| crystal | symmetry | measured | functional | result |
|---|---|---|---|---|
| Sb4TeSe3Br4 | P3m1 | - | HSE06+D3 | density 5.174 g/cm³; mean distance to the nearest neighbour 2.790 Å; lattice constant a 8.146 Å; lattice constant c 6.542 Å; mean distance from Te to its 3 nearest neighbours 2.970 Å; mean distance from Se to its 3 nearest neighbours 2.767 Å |
| Zr3In4 | P4/mbm | - | r2SCAN meta-GGA | density 7.304 g/cm³; mean distance to the nearest neighbour 3.030 Å; lattice constant a 10.21 Å; lattice constant c 3.196 Å; mean distance from Zr to its 10 nearest neighbours 3.134 Å |
| TiTaNbMo6 | P312 | - | r2SCAN meta-GGA | density 10.24 g/cm³; mean distance to the nearest neighbour 2.724 Å; lattice constant a 7.738 Å; lattice constant c 2.806 Å; mean distance from Ta to its 8 nearest neighbours 2.772 Å; mean distance from Nb to its 8 nearest neighbours 2.772 Å |
| Ba3Sr3Au4Zn4As8 | C2/m | - | GGA-PBEsol | density 7.177 g/cm³; mean distance to the nearest neighbour 2.736 Å; lattice constant a 32.88 Å; lattice constant b 4.405 Å; lattice constant c 7.632 Å; β of the conventional cell 103.4 ° |
| Ni10Al2SeS3 | Amm2 | - | r²SCAN+rVV10 | density 6.224 g/cm³; mean distance to the nearest neighbour 2.262 Å; lattice constant a 4.978 Å; lattice constant b 4.978 Å; lattice constant c 17.57 Å; mean distance from Se to its 4 nearest neighbours 2.308 Å |
| Be4FeRu3Si4 | Imm2 | - | r2SCAN meta-GGA | density 6.512 g/cm³; mean distance to the nearest neighbour 2.388 Å; lattice constant a 4.139 Å; lattice constant b 8.274 Å; lattice constant c 7.556 Å; mean distance from Ru to its 10 nearest neighbours 2.450 Å |
| Co2AgAl2 intermetallic | I4/mmm | - | GGA-PBEsol | density 7.121 g/cm³; mean distance to the nearest neighbour 2.510 Å; mean distance from Ag to its 14 nearest neighbours 2.907 Å |
| Cu4MnHgGe2Te8 | Amm2 | - | r2SCAN meta-GGA | density 6.149 g/cm³; mean distance to the nearest neighbour 2.603 Å; lattice constant a 8.698 Å; lattice constant b 8.692 Å; lattice constant c 11.97 Å; mean distance from Hg to its 4 nearest neighbours 2.835 Å |
| titanium digermanide | P6_222 | TiGe2 (TiSi2 type, Fddd): density = 6.69 g/cm³ (X-ray) | r2SCAN meta-GGA | density 6.773 g/cm³; mean distance to the nearest neighbour 2.669 Å; lattice constant a 4.916 Å; lattice constant c 6.788 Å; mean distance from Ge to its 10 nearest neighbours 2.771 Å |
| B4Si4Ge4AsP3 | P-4 | - | r2SCAN meta-GGA | density 3.929 g/cm³; mean distance to the nearest neighbour 2.119 Å; lattice constant a 5.076 Å; lattice constant c 10.07 Å; mean distance from As to its 4 nearest neighbours 2.373 Å; mean distance from P to its 4 nearest neighbours 2.347 Å |
| indium aluminum arsenide InAl5As6 | Pm | - | r2SCAN meta-GGA | density 4.082 g/cm³; mean distance to the nearest neighbour 2.464 Å; lattice constant a 7.035 Å; lattice constant b 4.063 Å; lattice constant c 9.950 Å; β of the conventional cell 90.01 ° |
| Ba2Ag2Cu2SeS3 | Cm | - | HSE06 hybrid DFT | density 5.767 g/cm³; mean distance to the nearest neighbour 2.495 Å; lattice constant a 13.78 Å; lattice constant b 5.962 Å; lattice constant c 5.555 Å; β of the conventional cell 90.14 ° |
| K4Ag3AuZr2S8 | C2 | - | GGA-PBEsol | density 4.073 g/cm³; mean distance to the nearest neighbour 2.658 Å; lattice constant a 11.82 Å; lattice constant b 11.88 Å; lattice constant c 7.117 Å; β of the conventional cell 114.4 ° |
| ZrTi2Co3Cu6 intermetallic | Fmmm | - | r2SCAN meta-GGA | density 8.286 g/cm³; mean distance to the nearest neighbour 2.420 Å; lattice constant a 4.946 Å; lattice constant b 8.132 Å; lattice constant c 14.85 Å; mean distance from Zr to its 12 nearest neighbours 2.642 Å |
| Mg6Tl3InGa6 intermetallic | C2 | - | GGA-PBEsol | density 6.403 g/cm³; mean distance to the nearest neighbour 2.954 Å; lattice constant a 6.185 Å; lattice constant b 17.61 Å; lattice constant c 6.156 Å; β of the conventional cell 91.83 ° |
| iron cobalt nickel germanide Fe3Co2NiGe3 | Amm2 | - | r2SCAN meta-GGA | density 8.335 g/cm³; mean distance to the nearest neighbour 2.380 Å; lattice constant a 3.482 Å; lattice constant b 10.50 Å; lattice constant c 6.125 Å; mean distance from Co to its 4 nearest neighbours 2.317 Å |
| magnesium zinc scandium arsenide MgZn5Sc3As6 | R3 | - | r2SCAN meta-GGA | density 5.397 g/cm³; mean distance to the nearest neighbour 2.556 Å; lattice constant a 7.168 Å; lattice constant c 19.41 Å; mean distance from Mg to its 4 nearest neighbours 2.558 Å; mean distance from Zn to its 4 nearest neighbours 2.514 Å |
| HfO2 | Pbcn | HfO2 (phase not stated): density = 10.2 g/cm³ | HSE06 hybrid DFT | density 9.642 g/cm³; mean distance to the nearest neighbour 2.032 Å; lattice constant a 4.875 Å; lattice constant b 5.715 Å; lattice constant c 5.206 Å; mean distance from Hf to its 6 nearest neighbours 2.083 Å |
| RuPt5 | Amm2 | - | r2SCAN meta-GGA | density 19.76 g/cm³; mean distance to the nearest neighbour 2.708 Å; lattice constant a 4.629 Å; lattice constant b 2.735 Å; lattice constant c 14.29 Å; mean distance from Pt to its 12 nearest neighbours 2.777 Å |
| Zr4TiC4N | Imm2 | - | r2SCAN meta-GGA | density 6.380 g/cm³; mean distance to the nearest neighbour 2.288 Å; lattice constant a 3.273 Å; lattice constant b 4.622 Å; lattice constant c 16.34 Å; mean distance from Ti to its 6 nearest neighbours 2.284 Å |
| TlAgMnSnBr6 | R3 | - | GGA-PBEsol | density 5.377 g/cm³; mean distance to the nearest neighbour 2.742 Å; lattice constant a 7.395 Å; lattice constant c 18.89 Å; mean distance from Tl to its 6 nearest neighbours 3.254 Å; mean distance from Ag to its 6 nearest neighbours 2.884 Å |
| Nb2Cr3C2 | C2/m | - | r2SCAN meta-GGA | density 7.909 g/cm³; mean distance to the nearest neighbour 2.167 Å; lattice constant a 8.686 Å; lattice constant b 3.000 Å; lattice constant c 6.494 Å; β of the conventional cell 114.8 ° |
| B2AsP | P-4m2 | - | HSE06 hybrid DFT | density 4.230 g/cm³; mean distance to the nearest neighbour 1.994 Å; mean distance from P to its 4 nearest neighbours 1.977 Å; mean distance from As to its 4 nearest neighbours 2.045 Å |
| gold indium antimonide Au4In3Sb | Cm | - | GGA-PBEsol | density 12.34 g/cm³; mean distance to the nearest neighbour 2.808 Å; lattice constant a 8.072 Å; lattice constant b 7.743 Å; lattice constant c 6.011 Å; β of the conventional cell 116.0 ° |